Computed values

GaN, rhodium at an interstitial site (Rh(i)), charge +2, spin 1/2, about Cs symmetry, nucleus: Ga with 4 N at 1.82 to 2.07 Å and 1 Rh at 2.29 Å, 2.29 Å from the atom with the most spin; PBEsol on HSE06 geometries; e²qQ/h for ⁶⁹Ga -66.5 MHz; net spin within the atom's Voronoi cell -0.002 electrons
H-Si(110) surface with each top Si atom singly terminated, etch step H2O2(g) → H2O (near the surface, with no covalent bond to it) + O (on the site's own Si and its neighbour Si), with the surface's Si-Si (the named bond) parted (the first reaction of H2O2 near the Si-Si chain bond of (*Si)(*SiH)2Si(OH)), 1.25 nm² slab model; HSE06-D3(BJ)//r2SCAN+rVV10 (remark: a structure isn't fully relaxed; its k-points omit Γ, so the gap may be too wide); calculated thin-slab band gap including surface states at the transition state 1.33 eV
baddeleyite-type HfO2, vacancy–vacancy complex (v(O)–v(O)), on O bonded to 4 Hf at 2.20 Å on average and O bonded to 4 Hf at 2.20 Å on average, magnetization 0 μB per cell at charge 0 and 1 μB per cell at charge -1, not the lowest-energy form at charge 0; DD-r2SCAN; mass-weighted structural difference ΔQ = (Σ mi ΔR_i²)^½ between charge states 0 and -1 2.45 amu^½ Å; maximum atomic displacement between charge states 0 and -1 0.10 Å
InN, platinum at an interstitial site (Pt(i)); DD-RSH-CAM; nearest-neighbour distance dNN of Pt (neighbour: N), charge +2 1.84 Å; nearest-neighbour distance dNN of Pt (neighbour: N), charge +1 1.93 Å
oxidation of SiH(GeH3)2-GeH3 (cluster model of SiGe) at the Si-Ge bond by CH₃CO₃H in the presence of HF in water, +3 explicit H2O, [preassociated etchant] = 1 M, one-step oxidation; ωB97M-V/SMD//B3LYP-D4 (remark: this method missed its lab check; ωB97M-V's barriers for Ge and SiGe are far above those from measured etch rates); ΔG‡ component at 25 °C from the electronic energy in vacuum 80.5 kJ mol⁻¹; continuum solvation contribution to ΔG‡ at 25 °C -11.3 kJ mol⁻¹; zero-point correction to the Gibbs free energy barrier at 25 °C -2.4 kJ mol⁻¹; thermal enthalpy contribution to the Gibbs free energy of activation at 25 °C 2.2 kJ mol⁻¹; entropic component of the activation free energy (−TΔS, 25 °C) 52.6 kJ mol⁻¹
H-Ge(111) surface with each top Ge atom singly terminated, etch step (*Ge)3Ge(NH2) + H2O(g) → (*Ge)2Ge(NH2)(OH) + *GeH (H2O breaking the Ge-Ge back bond), 1.25 nm² slab model; transition-state theory on HSE06-D3(BJ)//r2SCAN+rVV10 (remark: r2SCAN+rVV10 missed its lab check on barriers); log10(r/s⁻¹) for barrier crossing per vacant site from the gas at 1 Torr and 25 °C -30.0; log10(r/s⁻¹) for barrier crossing per vacant site from the gas at 1 Torr and 250 °C -16.4; log10(r/s⁻¹) for barrier crossing per vacant site from the gas at 1 Torr and 600 °C -9.0; log10 of the forward rate constant (s⁻¹) at 25 °C, starting from the adsorbed reactant -26.0; log10 of the forward rate constant (s⁻¹) at 250 °C, starting from the adsorbed reactant -10.5; log10 of the forward rate constant (s⁻¹) at 600 °C, starting from the adsorbed reactant -2.2
hydroxylated (101) face of α-cristobalite SiO2 with 4.9 OH nm⁻² present as single silanols, band of the skeletal bend at CH bonded to two C and Zr (mixed with the bend of CH bonded to two C and Zr; skeletal bend at Zr bonded to five C, two N and O; the higher in wavenumber of 2 such; 2 modes per cell) at the reacting site after the step O-SiMe3* + ZrCp(NMe2)3 → O-Zr(C5H5)(NMe2)2* + SiMe3(NMe2) (earlier: SiMe3(NMe2) binds at O-H and loses NMe2 as HNMe2), A_cell = 1.6 nm²; r2SCAN+rVV10 (remark: the product may have lower forms); fraction of the band's vibrational character from the assigned motion 55 %
gas-phase reaction WCl5 + Si(OSiH3)3 → WCl4 + SiCl(OSiH3)3, second reactant: a molecular model of an E′ centre, which is a threefold Si with an unpaired electron; surface modeled: silica; ωB97X-D3(BJ); length of the first reactant's tungsten–chlorine bond undergoing reaction 2.30 Å; Mayer bond order in reactant 1 of the W–Cl bond involved in the reaction 1.10; Hirshfeld atomic charge on tungsten in reactant 1 0.51 e
an extra Ir atom in amorphous SiO2 of ordinary density, built by bond switching, charge 0, mean over cells; PBEsol on r2SCAN geometries (remark: not checked against measurements; the glass is a bond-switching model); Em (10 Å, from lowest-energy site) 2.16 eV
wurtzite AlN (space group P63mc), Be on Al's site next to Ca on Al's site, in its lowest form at each charge; DFT-r2SCAN (remark: not checked against measurements); relaxation volume ΔV_rel of the 0 charge state 6.1 Å³; dE_f/dε for biaxial strain in the (001) plane, tension positive, q = 0 -98 meV/%; dE_f/dε for uniaxial stress ∥ [100] (ε > 0 in tension, q = 0, min. over orientations) -109 meV/%; highest slope of formation energy vs. tensile strain among defect orientations, uniaxial stress along [100], charge 0 61 meV/%
2H-MoS2 (space group P6_3/mmc, No. 194), fluorine–rhenium complex (F(S)–Re(Mo)), 2H polytype, at the measured lattice, charge 0, atom: F with 2 Mo at 2.14 Å, part of the defect; r2SCAN ΔSCF (remark: such values missed their lab check, which had only other elements); F 1s core-level binding energy shift relative to substitutional F on the S site in charge state -1 0.58 eV; initial-state component of the F 1s XPS chemical shift, referenced to fluorine substituting for sulfur in the -1 charge state 0.46 eV; final-state contribution to the F 1s core-level shift relative to F on the S site in charge state -1 0.12 eV
Ge:Mg (Fd-3m, [Mg] = 6.8×10²⁰ cm⁻³, 1.56% of Ge sites), periodic charge-neutral doping, pristine r2SCAN lattice constants, SOC not included, using the L-valley conduction band edge; TASK on r2SCAN geometries (remark: not checked against measurements; the band is ill-defined at some k-points; the Fermi level is uncertain); height of the valence-band maximum (VBM) above the Fermi energy 0.439 eV; depth of EF below the CB edge 1.089 eV